DFT results

Q: What does transition-state theory on ωB97M-V//r²SCAN+rVV10 give for the reaction Mo(PhEt)(PhEt·H)* + H2 → MoH(PhEt)(PhEt·H)* + H* (with that H on an atom that held the fragment) on methylated amorphous SiO2 (a model of SiOCH), with 2.8 Si-CH3 and 1.4 OH per nm², carrying the product of O-H* + Mo(PhEt)2 → O-Mo(PhEt)(PhEt·H)* (surface cell area 1.45 nm², p = 10 Pa) (remark: not checked against measurements; a lower path may exist; one patch of a glass that a learned potential made; the precursor's own reaction is doubtful; the slab may have a lower form; with estimated vibrations)?
A: The log10 of the rate constant from the adsorbed state in s⁻¹ at 250 °C is -2.8.

Q: What does transition-state theory on r²SCAN+rVV10 give for the reaction O-H* + InMe3 → O-InMe2* + CH4 (InMe3 = trimethylindium) at a full inhibitor layer of butanethiol (bound by BuSH + OH* → C4H9S* + H2O; 3.3 per nm²) on a-HfO2 with an OH site density of 6.7 sites/nm² (surface cell area 1.19 nm², p = 10 Pa) (remark: not checked against measurements; one patch of a glass that a learned potential made; with estimated vibrations)?
A: The Arrhenius activation energy Ea with the adsorbed state as initial state, T = 250 °C is 0.65 eV, the log10(ν / s⁻¹) of the reaction out of the adsorbed state at 250 °C is 13.2, the log10 of the rate constant from the adsorbed state in s⁻¹ at 250 °C is 6.9, the log kb (base 10, backward reaction, s⁻¹) at 250 °C is -6.7, the Arrhenius-form activation energy for release of the gaseous product from the surface at 250 °C is 0.03 eV and the log10 of the prefactor of desorption of the gaseous product in s⁻¹ at 250 °C is 12.9.